Simulation summary

With HSE06 hybrid DFT, we obtain for Ag2Ga2TeSe3 (No. 5) a computed least direct gap of 1.32 eV and a computed band gap with spin-orbit coupling of 1.22 eV.